Calculated properties

BN (F-43m), Ti on B's site, charge -1, spin 1, about Td symmetry, nucleus: N with 4 B at 1.56 to 1.59 Å, 3.0 Å from the atom with the most spin, mean of 12 alike | r2SCAN on HSE06 geometries | net spin on the atom (in its Voronoi cell): 0.004 electrons
monoclinic hafnium dioxide, Hf-site Ca, charge -1, spin 1/2, about C1 symmetry, nucleus: Hf with 7 O at 2.04 to 2.20 Å, 2.09 Å from the atom with the most spin | r2SCAN on HSE06 geometries (remark: this charge is never the stable one) | net spin on the atom (in its Voronoi cell): -0.017 electrons
diamond (carbon), complex of Al on a lattice site and a C self-interstitial, charge 0, spin 1/2, about C1 symmetry, nucleus: C with 4 C at 1.33 to 1.48 Å, part of the defect, 1.33 Å from the atom with the most spin | r2SCAN on HSE06 geometries | net spin on the atom (in its Voronoi cell): 0.003 electrons
4H-carborundum, complex of Si-site As and Si-site vanadium, 4H polytype, charge 0, spin 1, on the hexagonal site of Si and the quasi-cubic site of Si, about Cs symmetry, nucleus: Si with 4 C at 1.84 to 1.90 Å, 3.1 Å from the atom with the most spin, mean of 2 alike | r2SCAN on HSE06 geometries | net spin on the atom (in its Voronoi cell): 0.011 electrons
A-type lanthanum(III) oxide, complex of La-site Hf and a H interstitial defect, charge -1, spin 1/2, about Cs symmetry, nucleus: La with 7 O at 2.36 to 2.84 Å, 3.86 Å from the atom with the most spin | DFT-HSE06 (remark: a lower, rearranged state exists; the cell is far too small for this state) | net spin on the atom (in its Voronoi cell): 0.061 electrons | net p spin on the atom (in its PAW sphere): 0.002 electrons | net d spin on the atom (in its PAW sphere): 0.024 electrons | net f spin on the atom (in its PAW sphere): 0.008 electrons
gallium(III) arsenide, complex of Ga on the As site and Ga on the As site, charge +1, spin 1/2, about Cs symmetry, nucleus: Ga with 4 Ga at 2.56 to 2.91 Å, part of the defect and with the most spin | r2SCAN on HSE06 geometries (remark: the ground state is unsure) | net spin on the atom (in its Voronoi cell): 0.219 electrons
diamond cubic Si (Fd-3m), Te on Si's site next to Te on Si's site, charge +1, spin 1/2, about C3v symmetry, nucleus: Si with 4 Si at 2.35 to 2.36 Å, 4.49 Å from the atom with the most spin, mean of 3 alike | DFT-HSE06 (remark: probably depends on the cell's size) | net spin on the atom (in its Voronoi cell): 0.004 electrons | net s spin on the atom (in its PAW sphere): 0.002 electrons
ZrSiO4 (I41/amd), P on Si's site next to interstitial H, charge -1, spin 1/2, about C1 symmetry, nucleus: Zr with 8 O at 2.20 to 2.36 Å, with the most spin | DD-PBE0 on HSE06 geometries (remark: this charge is never the stable one) | net spin on the atom (in its Voronoi cell): 0.734 electrons